Computed values

- initially clean GaAs(110) with 8.9 adsorbed HF molecules per nm², 1.35 nm² surface cell: r²SCAN+rVV10 number of broken back bonds per cell 0.0
- N-covered Ni(100) at a coverage of 1.0 N atoms/nm², starting from the clean surface, 0.96 nm² surface cell: r²SCAN+rVV10 (remark: its electronic state is in doubt) number of broken back bonds per cell 0.0
- TiO2(101) (anatase, initially bare) after HCl adsorption to a surface coverage of 2.6 per square nanometer, 1.16 nm² surface cell: r²SCAN+rVV10 number of broken back bonds per cell 0.0
- initially bare Si(100), with buckled dimers (p(2×2)), after adsorbing 6.8 Br per nm², 1.18 nm² cell: r²SCAN+rVV10 number of broken back bonds per cell 0.0
- initially bare InP(110), after adsorbing 16.3 H per nm², 1.47 nm² cell: r²SCAN+rVV10 (remark: a rebuilt layer, which a real surface needn't reach) number of broken back bonds per cell 12
- H-covered Rh(111) at a coverage of 16.1 H atoms/nm², starting from the clean surface, 0.75 nm² surface cell: r²SCAN+rVV10 (remark: r2SCAN+rVV10's magnetism here may be an artefact) number of broken back bonds per cell 0.0
- β-Si3N4(0001) with 6.0 NH2 and 6.0 NH per nm², in which Br has replaced 4.0 NH2 per nm², 1.50 nm² surface cell: r²SCAN+rVV10 number of broken back bonds per cell 0.0
- amorphous Al2O3 with 5.4 HF nm⁻² adsorbed on the clean surface, 1.11 nm² surface cell: r²SCAN+rVV10 (remark: a rebuilt layer, which a real surface needn't reach; one patch of a glass that a learned potential made; the slab may be too thin) number of broken back bonds per cell 5
- F-covered Al(111) at a coverage of 4.8 F atoms/nm², starting from the clean surface, 0.83 nm² surface cell: r²SCAN+rVV10 (remark: a rebuilt layer, which a real surface needn't reach) number of broken back bonds per cell 9
- OH-terminated a-SiO2 (rearranged) after substitution of Cl for 0.7 OH per nm², 1.45 nm² surface cell: r²SCAN+rVV10 (remark: one patch of a glass that a learned potential made) number of broken back bonds per cell 0.0
- hydroxylated MgO(111), with 13.1 bridging OH per nm², after adsorbing 6.6 HF per nm², 0.92 nm² cell: r²SCAN+rVV10 (remark: a rebuilt layer, which a real surface needn't reach) number of broken back bonds per cell 18
- fluorine-terminated wurtzite ZnO(0001) with 5.6 F/nm² in bridging sites, after HF adsorption at 0.9 molecules/nm², 1.08 nm² surface cell: r²SCAN+rVV10 (remark: a rebuilt layer, which a real surface needn't reach; the polar slab has an unscreened field) number of broken back bonds per cell 4
- Br-substituted m-HfO2(-111), initially bare, with 1.5 O per nm² removed and 2 Br added for each, 1.31 nm² surface cell: r²SCAN+rVV10 number of broken back bonds per cell 0.0
- H/Si0.5Ge0.5(100)-(2×1) (one H per dimer atom) + 3.3 O(ads) per nm², 1.23 nm² surface cell: r²SCAN+rVV10 (remark: a rebuilt layer, which a real surface needn't reach; one random arrangement of the alloy) number of broken back bonds per cell 4
- F-covered Cu(110) at a coverage of 2.8 F atoms/nm², starting from the clean surface, 0.72 nm² surface cell: r²SCAN+rVV10 number of broken back bonds per cell 0.0
- AlN(10-10), with one OH on each top Al and one H on each top N, after adsorbing 8.6 HF per nm², 0.93 nm² cell: r²SCAN+rVV10 (remark: a rebuilt layer, which a real surface needn't reach; the starting surface has a lower form) number of broken back bonds per cell 16
- Ge(100)-p(2×2) + 0.8 HF/nm², adsorbed on the bare buckled-dimer surface, 1.28 nm² surface cell: r²SCAN+rVV10 number of broken back bonds per cell 0.0
- initially bare cubic TaN(100), after replacing 5.2 N per nm² by 3 Cl each, 0.77 nm² cell: r²SCAN+rVV10 (remark: a rebuilt layer, which a real surface needn't reach; r2SCAN+rVV10's magnetism here may be an artefact; the slab may be too thin; the starting surface has a lower form) number of broken back bonds per cell 12
- Cl-covered Pd(110) at a coverage of 14.0 Cl atoms/nm², starting from the clean surface, 0.86 nm² surface cell: r²SCAN+rVV10 (remark: a rebuilt layer, which a real surface needn't reach; its electronic state is in doubt; r2SCAN+rVV10's magnetism here may be an artefact) number of broken back bonds per cell 26
- S-covered Ir(111) at a coverage of 7.9 S atoms/nm², starting from the clean surface, 0.76 nm² surface cell: r²SCAN+rVV10 number of broken back bonds per cell 0.0
- 4H-SiC(0001), with one H on each top Si atom, after adsorbing 2.0 O per nm², 0.98 nm² cell: r²SCAN+rVV10 (remark: a rebuilt layer, which a real surface needn't reach; on the hexagonally stacked one of this polytype's two terraces) number of broken back bonds per cell 12
- HCl-adsorbed bixbyite In2O3(111) (5.1 HCl/nm², initially bare), 1.78 nm² surface cell: r²SCAN+rVV10 (remark: a rebuilt layer, which a real surface needn't reach) number of broken back bonds per cell 5
- H-covered W(110) at a coverage of 10.6 H atoms/nm², starting from the clean surface, 0.85 nm² surface cell: r²SCAN+rVV10 number of broken back bonds per cell 0.0
- Mo(110)-(2×1)-O (0.5 ML, threefold hollow sites) after adsorption of 3.6 Cl atoms/nm², 1.12 nm² surface cell: r²SCAN+rVV10 (remark: a rebuilt layer, which a real surface needn't reach) number of broken back bonds per cell 4
- hydroxylated rutile SnO2(110), with 4.7 terminal OH and 4.7 bridging OH per nm², after replacing 2.3 OH per nm² by Cl, 1.29 nm² surface cell: r²SCAN+rVV10 (remark: sensitive to the slab's thickness) number of broken back bonds per cell 0.0
- initially unpassivated NiAl(110) with fluorine adsorbed to an areal density of 26.0 atoms/nm², 0.92 nm² surface cell: r²SCAN+rVV10 (remark: a rebuilt layer, which a real surface needn't reach) number of broken back bonds per cell 56